First-principles data

hafnium dioxide (HfO2) (No. 29), titanium–vacancy complex (Ti_{Hf}–V_{Hf}) | HSE (remark: the host may rearrange around Ti_Hf–v_Hf(0); Ti_Hf–v_Hf can rearrange into a lower defect) | metastable transition level above valence band (+1/0) 0.26 eV | metastable transition level below conduction band (+1/0) 5.82 eV